Calculations on the reaction Al(CH3)3* + ZrF4* → Al(CH3)3F* + ZrF3* on Al-terminated D023-ZrAl3(110) with optB88-vdW//rev-vdW-DF2 (remark: this method puts whole depositions too far uphill) yield a ΔE_rxn (species adsorbed separately) of 0.87 eV.